First-principles data

Within HSE12s, Mn₂V₃TaTi₄ in #38 (remark: doubtful: the cell and its end members may not have kept one structure) is found to have a ΔH_mix relative to Ti₂V₂Mn (I4/mmm) and Ti₂Ta₂Mn (I4/mmm) of 59.23 meV/atom.

MnVTaTi₂ in #42 was studied in r²SCAN (remark: doubtful: the cell and its end members may not have kept one structure), where its ΔH_mix relative to Ti₂V₂Mn (I4/mmm) and Ti₂Ta₂Mn (I4/mmm) equals -0.822 meV/atom.